In-Ga-Zn oxide (amorphous, 4:2:3 metal atomic ratio), In atom (bonded to 5 O; 3.20 Å from the defect) at an O vacancy holding one H (charge -1; as H on metal; the missing O was bonded to 1 In, 1 Ga and 2 Zn; nearest metals Zn at 1.6 Å, In at 2.0 Å, In at 2.2 Å, Zn at 2.3 Å and Ga at 3.0 Å) by r2SCAN (remark: not checked against measurements; a learned potential made the glass; it may ionize in a larger cell; metals trap two of the electrons, and in HSE06 such forms are almost never as stable as charge +1; without the cell's charged background, about 0.2 eV higher per unit of positive charge; with the core hole its sign may differ) -> In 1s binding energy shift without final-state effects, relative to the In average in the defect-free film 0.27 eV, In 1s binding energy shift without final-state effects, relative to the same atom in the absence of the defect -0.35 eV
In-Ga-Zn oxide (amorphous, 5:1:6 metal atomic ratio), In atom (bonded to 5 O; 3.00 Å from the defect) at an O vacancy (charge +2; the missing O was bonded to 3 In; nearest metals In at 2.3 Å, In at 2.5 Å, In at 3.0 Å, In at 3.2 Å and In at 3.3 Å) by r2SCAN (remark: not checked against measurements; a learned potential made the glass; includes a lasting rearrangement of the glass; without the cell's charged background, about 0.2 eV higher per unit of positive charge; with the core hole its sign may differ) -> In 1s binding energy shift without final-state effects, relative to the In average in the defect-free film 0.05 eV, In 1s binding energy shift without final-state effects, relative to the same atom in the absence of the defect -0.14 eV
In-Ga-Zn oxide (amorphous, 4:1:1 metal atomic ratio), In atom (bonded to 6 O; 2.77 Å from the defect) at interstitial H (charge -1; as a hydroxyl; nearest metals Zn at 2.3 Å, In at 2.5 Å, In at 2.6 Å, In at 2.6 Å and In at 2.8 Å) by r2SCAN (remark: not checked against measurements; a learned potential made the glass; it may ionize in a larger cell; metals trap two of the electrons, and in HSE06 such forms are almost never as stable as charge +1; without the cell's charged background, about 0.2 eV higher per unit of positive charge; with the core hole its sign may differ) -> In 1s binding energy shift without final-state effects, relative to the In average in the defect-free film -0.01 eV, In 1s binding energy shift without final-state effects, relative to the same atom in the absence of the defect 0.37 eV
In-Ga-Zn oxide (amorphous, 3:1:2 metal atomic ratio), In atom (bonded to 5 O; 3.64 Å from the defect) at interstitial H (charge -1; as H on metal; nearest metals Ga at 1.8 Å, In at 1.8 Å, Zn at 2.9 Å, In at 3.0 Å and In at 3.3 Å) by r2SCAN (remark: not checked against measurements; a learned potential made the glass; usually not the lowest form at this charge; without the cell's charged background, about 0.2 eV higher per unit of positive charge; with the core hole its sign may differ) -> In 1s binding energy shift without final-state effects, relative to the In average in the defect-free film 0.20 eV, In 1s binding energy shift without final-state effects, relative to the same atom in the absence of the defect -0.01 eV